Calculated properties

Zinc at the aluminum position next to gallium at the aluminum position in α-aluminum oxide (charge +1, spin 1, about C1 symmetry, nucleus: O with 2 Al at 1.85 to 1.94 Å, 1 Zn at 1.92 Å and 1 Ga at 2.08 Å, 2.86 Å from the atom with the most spin) was studied in r2SCAN on HSE06 geometries (remark: HSE06, which gave the structure, may spread the hole too far), where its ¹⁷O quadrupolar coupling constant C_Q equals -4.91 MHz and its integrated spin magnetization in the atom's Voronoi volume equals 0.184 electrons.

The hydrogen interstitial next to carbon at the arsenic position in CuAu-I ordered In0.5Ga0.5As (P-4m2, tetragonal) (alternating In and Ga (001) layers (actual alloy largely disordered), q = 0, point group Cs) was studied in HSE06 at r2SCAN's lattice (remark: the structure may be metastable in r2SCAN), where its C-H bond distance at the defect in the 64-site cell with one k-point equals 1.105 Å.

Within r2SCAN on HSE06 geometries, silicon at the hafnium position next to scandium at the hafnium position in ferroelectric orthorhombic hafnia (charge 0, spin 1/2, about C1 symmetry, nucleus: Hf with 7 O at 2.01 to 2.65 Å, 2.65 Å from the atom with the most spin, mean of 2 alike) (remark: a lower, rearranged state exists; the electron may be partly the host's own) is found to have an integrated spin magnetization in the atom's Voronoi volume of -0.003 electrons.

a single F-for-O substitution in an amorphous oxide with cation composition In:Ga:Zn = 1:3:2 (Ga–O bond distances of 1.87, 1.87 and 1.88 Å at this oxygen site before the defect is introduced) was studied in HSE06 (relaxed in HSE06) (remark: a learned potential made the glass; not checked against measurements; one site in one model; one of its charges may have a lower form), where its charge-state transition level (+1/-1) under the CBM equals -0.66 eV.

An O atom (bonded to 1 In, 1 Ga and 2 Zn at 1.86 to 2.43 Å) in a-InGaZnO (In:Ga:Zn = 2:1:2) (defect-free quenched configuration #7) was studied in LAK on r2SCAN geometries (remark: such values missed their lab check; a learned potential made the glass; the sign means little, as η is near 1), where its electric quadrupole coupling constant C_Q of the O-17 nucleus equals 3.02 MHz.

HCHO* dissociation into CH2* + O* on the Ru(0001) surface at an acac coverage of 2.5 nm⁻² (1.59 nm² cell, acac: acetylacetonate) was studied in RPBE//rev-vdW-DF2 (remark: the barrier may be too high, as the path starts above the reactants' lowest state; any barrier to entering the layer is left out), where its transition-state energy referenced to the vapor-phase reactant equals 0.75 eV.

The beryllium interstitial next to magnesium at the gallium position in gallium(III) nitride (GaN) (charge +1, Cs symmetry, local vibrational mode: the 4th highest of 8, in a phonon gap) was studied in r2SCAN meta-GGA, where its polar angle θ of the displacement relative to c (defect Be) equals 13 °.

Within LAK on r2SCAN geometries, an O atom (bonded to 1 In and 3 Zn; 2.58 Å from the defect) at an O vacancy (charge +2; the missing O was bonded to 2 In and 2 Zn; nearest metals In at 2.4 Å, In at 2.7 Å, Zn at 2.7 Å, Zn at 2.7 Å and Zn at 2.7 Å) in amorphous indium zinc oxide with an atomic In:Zn ratio of 1:1 (remark: such values missed their lab check; a learned potential made the glass) is found to have an electric quadrupole coupling constant C_Q of the O-17 nucleus of 1.55 MHz.

Within rev-vdW-DF2, Ir(hfac)(CO)2 adsorbed on Ir(211) precovered with 7.7 O per nm² (1.82 nm² cell, hfac: hexafluoroacetylacetonate) is found to have a Bader net charge Q_ads of 0.32 e, an adsorbate-induced work function change of -0.34 eV and a highest unscaled harmonic adsorbate frequency ω_max of 3145 cm⁻¹.

Within r2SCAN molecular dynamics, the recoil ejection of GeO from the surface of clean Ge(100)-p(2×2) buckled-dimer surface after addition of 1.6 O atoms per nm² (whole GeO group kicked away from the surface along its normal, ligands shared with neighbours included, 3 Ge-Ge, 1 Ge-O and 1 O-Ge surface bonds, Ge 0.82 Å below the topmost atom, 1.28 nm² slab cell at 0 K, single trajectory, 6.565 eV recoil) is found to have a potential energy change at 14.96 fs of 1.23 eV, a potential energy change at 30.94 fs of 2.43 eV, a potential energy change at 51.82 fs of 2.59 eV, a potential energy change at 75.73 fs of 3.09 eV, a potential energy change at 101.35 fs of 4.23 eV and a potential energy change at 135.63 fs of 5.31 eV.

Within RPBE//rev-vdW-DF2, the reaction Ru(C6H6)(chd)* → Ru(cyclo[CH2CHCHCHCHCH])(C6H6)* + H* on Al-terminated RuAl(100) precovered with 22.3 Ru per nm² (1.61 nm² cell, chd: 1,3-cyclohexadiene) (remark: the surface itself rearranges; an adsorbate's ring lies on the surface, and has nearly left its metal; it may split as it lands; the barrier may be far too high, as the path may not begin at the reactant's lowest pose; the saddle has no imaginary mode on a rigid slab; the program warned about an electronic state; the search may have missed a lower arrangement of the layer; DFT didn't follow the whole path) is found to have an activation energy from the adsorbed reactant of 1.39 eV.

Within r2SCAN+rVV10, the reaction O-AlMe2* + tBuOH → O-AlMe(OtBu)* + CH4 (co-reactant's ligand exchange; following O-H* + AlMe3 → O-AlMe2* + CH4; the grafted Al is bonded to one O and one OH of the surface) on α-cristobalite SiO2(101) with a single-silanol density of 4.9 nm⁻² (periodic cell with a 1.63 nm² cross section) (remark: not checked against measurements) is found to have a ΔE_ads of the pre-reaction complex (negative when bound) of -1.18 eV, an E(separated products) − E(separated reactants) of -1.18 eV, a reaction energy from separated reactants to separated products at the most favorable site found of -2.03 eV, an energy of the adsorbed products relative to the separated reactants, prior to desorption of -1.49 eV and an energy change on desorption of the product molecule (adsorbed → gas) of 0.31 eV.

Gold at the carbon position in zinc-blende silicon carbide (+2 charge state with 1 unpaired e⁻, excluding scattering by free carriers) was studied in r2SCAN + T-matrix and Boltzmann transport (remark: this method missed its lab check on dopants that give free carriers; the defect's scattering is probably a little low; leaves out scattering by the defect's spin or reorientation; may not be converged in the phonon mesh; rough, as its electronic state depends on the k-points; its structure depends on the supercell's size), where its defect concentration giving Δκ_L/κ_L,0 = −10% at 300 K equals 1.7e+18 cm^-3 and its defect concentration giving Δκ_L/κ_L,0 = −50% at 300 K equals 2.7e+19 cm^-3.

An unsupported Ø 0.63 nm nanowire with [111] axial orientation, made of triniobium aluminide (Nb3Al) (Pm-3n, cubic) (Al4Nb12 per period, 16 atoms in total) was studied in RPBE on rescaled r2SCAN geometries (remark: this method missed its lab check on elements' work functions; partly reconstructed from the ideal cut; counted from a Fermi level inside its gap), where its electron work function equals 3.49 eV.

the bimolecular gas-phase exchange RuHF4 + BH3 → RuH2F3 + BH2F was studied in transition-state theory with Eckart tunneling on PBE0-D3(BJ)//ωB97X-D3(BJ) (ωB97X-V for some structures) (remark: not checked against measurements; in ωB97M-V at 300 °C it's limited by collisions, so only an upper bound; a lower saddle may exist; needs a change of spin, so may be far slower; overstated, as the saddle lies below the reactants; a path in another spin may be far faster), where its base-10 logarithm of the bimolecular rate constant in cm³/(molecule·s) at 100 °C for the quartet pathway in the high-pressure limit equals -9.2, its base-10 logarithm of the bimolecular rate constant in cm³/(molecule·s) at 200 °C for the quartet pathway in the high-pressure limit equals -9.4, its base-10 logarithm of the bimolecular rate constant in cm³/(molecule·s) at 300 °C for the quartet pathway in the high-pressure limit equals -9.7 and its base-10 logarithm of the bimolecular rate constant in cm³/(molecule·s) at 400 °C for the quartet pathway in the high-pressure limit equals -10.0.

Cr migration by the vacancy mechanism in NiAl (Pm-3m) (on Ni's site, paired with a vacancy of Ni) was studied in PBEsol on r2SCAN geometries, where its magnetic moment of Cr in the lowest-energy state equals 2.22 μ_B.